Simulation summary

Compound & Space group & Method & Density of states within about 0.2 eV of the Fermi level [states/eV per atom] & Shear modulus (Hill average) [GPa] & Young's modulus (Hill average) [GPa] & Elastic constant C11 [GPa] & Elastic constant C12 [GPa] & Elastic constant C13 [GPa] \\
\hline
TiRuNi2Ge2 & P4mm & DFT (r2SCAN) & 1.023 & 19.39 & 56.25 & 197.7 & 193.0 & 169.6 \\